At the r2SCAN level, the neutral point defect Cu_i in Cu8CaAs4 [No. 87] (26-atom supercell) shows a mean density of states in a window of roughly ±0.4 eV centred on EF of 0.262 states/eV per atom. According to LDA, a two-dimensional (2D) nanosheet of Hf2SSe3 has a CBM depth below vacuum of 5.2 eV. At the PBEsol+DMFT level, MnSc3S6 [No. 146] (remark: doubtful: the run may have ended in a false, metastable or unconverged electronic or spin state) shows a largest paramagnetic-state d-shell local moment at long times of 4.019 Bohr magnetons and a maximum short-time (τ = 0) d-shell moment of 4.130 Bohr magnetons. According to PBEsol, the point defect Hf_Nb (14-fold site) in MoW7Nb2Ta2 [No. 156] (1 out of 6) has a substitution energy of 0.4 eV.